Computed values

Within r2SCAN, Y2Pt6Si (space group R-3m) is found to have a DOS within ~0.4 eV of E_F of 0.333 states/eV per atom. NaCl-type tin selenide was studied in r2SCAN, where its cell length a equals 6.019 angstrom. As measured, it has a = 5.99 Å (NaCl type, 298 K). ZnCdMnNbO6 (space group #1) was studied in TM, where its total magnetic moment per atom equals 0.4 μB per atom. Within r2SCAN+SOC, Zr2Pt2AlBi (space group #122) is found to have an average electron effective mass of 1.58 mₑ. Within MACE-MPA-0 (machine-learned potential), a neutral tellurium vacancy (8-fold site) in cerium ditelluride (space group #129) (in the cerium-rich limit, using a cell of 24 atoms) is found to have an E_form of -1.6 eV. Within PBEsol, a (11-20) slab of IrPt2Sn4 (space group #166) (10.6 Å slab) is found to have a surface energy γ of 1.2 J/m^2. Within PBEsol, In2Ti2O7 (space group C2/m) is found to have a static dielectric constant ε_0 of 14. Within PET-MAD-S 1.6 (machine-learned potential), V4WSn (space group #65) is found to have a transverse acoustic velocity v_T in polycrystalline form of 2.800 km s⁻¹ and a Debye temperature derived from elastic moduli of 379.0 K.